DFT results

| Compound | Space group | Case | experiment | Theory | Remark | Result |
|---|---|---|---|---|---|---|
| cubic zirconium nitride | #225 | in the unit cell of TiN | - | DFT (r2SCAN) | - | density of states within about 0.2 eV of the Fermi energy 0.249 states/eV per atom; ⟨vF⟩ 12.57 10⁵ m/s |
| monoclinic SnTaSe₄ | #10 | in the unit cell of TaSnS₄ | - | PBE+D3(BJ) | - | density of states within about 0.2 eV of the Fermi energy 0.353 states/eV per atom |
| Sc2Ru3Fe3C2 | P-4m2 | - | - | DFT (PBE) | - | density of states within about 0.2 eV of the Fermi energy 0.927 states/eV per atom; spin polarization near EF -48.55 %; max. atomic spin moment ms 0.984 Bohr magnetons |
| rhombohedral NiTiSi₄ | #166 | -1% axial strain in the [112̄0] direction | - | DFT (PBE) | - | density of states within about 0.2 eV of the Fermi energy 0.341 states/eV per atom |
| rhombohedral In₂PAs | #166 | - | - | DFT (r2SCAN) | - | density of states within about 0.2 eV of the Fermi energy 0.530 states/eV per atom; ⟨vF⟩ 6.540 10⁵ m/s |
| orthorhombic PdAsSe | #71 | at p = 20 GPa | - | LDA (VWN) | - | density of states within about 0.2 eV of the Fermi energy 0.457 states/eV per atom |
| rhombohedral Ag₄NaSb₂ | #166 | +3% axial strain in the [11̄00] direction | - | WC | - | density of states within about 0.2 eV of the Fermi energy 0.288 states/eV per atom |
| rhombohedral Nb₄Se₃ | #166 | in the unit cell of Bi₄Se₃ | - | DFT (PBEsol) | - | density of states within about 0.2 eV of the Fermi energy 0.509 states/eV per atom |
| trigonal Rh₃Si₂ | #164 | biaxially strained by -1% in the (0001) plane | - | DFT (PBEsol) | - | density of states within about 0.2 eV of the Fermi energy 0.239 states/eV per atom; strain energy 2.894 meV/atom; avg. in-plane stress (+ = tension) -3.276 GPa |
| rhombohedral NbHf | #166 | - | - | DFT (PBE) | - | density of states within about 0.2 eV of the Fermi energy 1.418 states/eV per atom; ⟨vF⟩ 4.927 10⁵ m/s |
| tetragonal LaGdSi₄ | #119 | - | - | DFT (r2SCAN) | - | density of states within about 0.2 eV of the Fermi energy 0.501 states/eV per atom; spin polarization near EF -1.75 %; max. atomic spin moment ms 6.805 Bohr magnetons |
| Re2S3Te | P3m1 | - | - | LDA (VWN) | - | density of states within about 0.2 eV of the Fermi energy 0.798 states/eV per atom; spin polarization near EF 7.14 %; max. atomic spin moment ms 0.192 Bohr magnetons |
| cubic barium metaplumbate | #221 | - | - | DFT (PBEsol) | doubtful | density of states within about 0.2 eV of the Fermi energy 0.124 states/eV per atom |
| orthorhombic Fe₄V | #69 | - | - | DFT (PBEsol) | - | density of states within about 0.2 eV of the Fermi energy 0.841 states/eV per atom; spin polarization near EF 33.38 %; max. atomic spin moment ms 2.248 Bohr magnetons |
| hexagonal CrMo₂VN₄ | #187 | - | - | DFT (PBE) | - | density of states within about 0.2 eV of the Fermi energy 0.466 states/eV per atom |
| LiCo2GaO4 | C2/m | +2% biaxial strain in the (001) plane | - | DFT (r2SCAN) | doubtful | density of states within about 0.2 eV of the Fermi energy 0.052 states/eV per atom |
| orthorhombic ZrOHCl | #25 | biaxially strained by +0.8% in the (001) plane | - | SCAN | - | density of states within about 0.2 eV of the Fermi energy 0.494 states/eV per atom; ⟨vF⟩ 2.237 10⁵ m/s |
| orthorhombic GaIn₂Te₂Se | #71 | +3% axial strain in the [010] direction | - | DFT (PBEsol) | - | density of states within about 0.2 eV of the Fermi energy 0.349 states/eV per atom; strain energy 4.986 meV/atom; uniaxial stress (tension positive) 1.891 GPa |
| PtCoNi6 | R-3m | - | - | SCAN | - | density of states within about 0.2 eV of the Fermi energy 0.948 states/eV per atom; spin polarization near EF -68.77 %; max. atomic spin moment ms 2.077 Bohr magnetons |
| rhombohedral Zr₄HfN₅ | #166 | under biaxial strain of +2% in the (0001) plane, other dimensions fixed | - | DFT (PBE) | - | density of states within about 0.2 eV of the Fermi energy 0.357 states/eV per atom; strain energy 16.27 meV/atom; avg. in-plane stress (+ = tension) 10.62 GPa |
| ZnAl | R-3m | +3% biaxial strain in the (0001) plane | - | PBE+D3 | - | density of states within about 0.2 eV of the Fermi energy 0.303 states/eV per atom; ⟨vF⟩ 14.38 10⁵ m/s; strain energy 10.75 meV/atom; avg. in-plane stress (+ = tension) 3.246 GPa |
| orthorhombic Hf₂SiGe | #47 | - | - | DFT (PBE) | - | density of states within about 0.2 eV of the Fermi energy 0.444 states/eV per atom; ⟨vF⟩ 4.594 10⁵ m/s |
| tetragonal TaZrC₂ | #123 | - | - | DFT (r2SCAN) | - | density of states within about 0.2 eV of the Fermi energy 0.268 states/eV per atom; ⟨vF⟩ 8.002 10⁵ m/s |
| LuNi2B2C | I4/mmm | - | - | rev-vdW-DF2 | - | density of states within about 0.2 eV of the Fermi energy 0.489 states/eV per atom |
| orthorhombic SnGaCu₆ | #25 | under biaxial strain of +1.6% in the (001) plane, other dimensions fixed | - | WC | doubtful: the k-mesh, or the interpolation on it, may be too coarse | density of states within about 0.2 eV of the Fermi energy 0.295 states/eV per atom |
| cubic AlLu₂Mg | #225 | - | - | DFT (r2SCAN) | - | density of states within about 0.2 eV of the Fermi energy 0.536 states/eV per atom; ⟨vF⟩ 4.597 10⁵ m/s |
| cubic ZnCu₃O₄ | #221 | - | - | DFT (PBE) | - | density of states within about 0.2 eV of the Fermi energy 0.573 states/eV per atom |
| cubic titanium arsenide | #225 | biaxially strained by -4.5% in the (001) plane | - | WC | - | density of states within about 0.2 eV of the Fermi energy 0.669 states/eV per atom; ⟨vF⟩ 4.889 10⁵ m/s; strain energy 86.20 meV/atom; avg. in-plane stress (+ = tension) -20.16 GPa |
| tetragonal SRO | #140 | biaxially strained by +1.6% in the (001) plane | unstrained SrRuO3 (perovskite, Pnma): ordered moment = 1.4 μB (for Ru, neutron diffraction) | DFT (PBEsol) | - | density of states within about 0.2 eV of the Fermi energy 0.636 states/eV per atom; spin polarization near EF -19.11 %; max. atomic spin moment ms 0.766 Bohr magnetons; strain energy 5.711 meV/atom; avg. in-plane stress (+ = tension) 4.412 GPa |
| monoclinic Al₃GaAs₄ | #10 | biaxially strained by +2% in the (100) plane | - | PBE+D3 | - | density of states within about 0.2 eV of the Fermi energy 0.290 states/eV per atom |
| cubic iron monosilicide | #221 | - | - | revPBE | doubtful | density of states within about 0.2 eV of the Fermi energy 0.247 states/eV per atom |
| hexagonal lanthanum disilicide | #191 | - | - | DFT (PBE) | - | density of states within about 0.2 eV of the Fermi energy 0.742 states/eV per atom |